With rev-vdW-DF2, we obtain for the band of the O-H stretch of weakly hydrogen-bonded OH bonded to Hf and Si (one mode per cell) at the reacting site after the step B-O-H* + HfCl4 → B-O-HfCl3* + HCl (earlier: BCl3 binds at O-H and loses Cl as HCl, then H2O replaces the grafted group's Cl with OH, releasing HCl (twice)) on α-cristobalite SiO2(101) with 4.9 single silanols per nm² (1.6 nm² cell) (remark: such values missed their lab check in r2SCAN+rVV10; the product may have lower forms) a harmonic frequency ω of 3458 cm-1.

Calculations on a nearest-neighbor B_Ge–P_Ge pair in zinc-blende SiGe (an ordered alloy, charge 0, Cs symmetry, local vibrational mode: the highest of 10) with PBEsol at r2SCAN's lattice yield a harmonic frequency calculated in the 64-atom host supercell with one k-point of 621 cm-1.